Calculated properties

| crystal | functional | length of the reacting Co–Cl bond in the first reactant [Å] | Co–Cl Mayer bond order in the first reactant (reacting bond) | Hirshfeld partial charge on the Co atom of the first reactant [e] | Al–C interatomic distance for the bond undergoing reaction in the second reactant [Å] | Mayer bond order (MBO) of the reactive Al–C bond in the second reactant | aluminum partial charge in reactant 2 (Hirshfeld scheme) [e] |
|---|---|---|---|---|---|---|---|
| the gas-phase ligand exchange CoCl2 + Al(C2H5)3 → Co(C2H5)Cl + Al(C2H5)2Cl | ωB97X-D3(BJ) | 2.09 | 1.13 | 0.44 | 1.96 | 1.03 | 0.57 |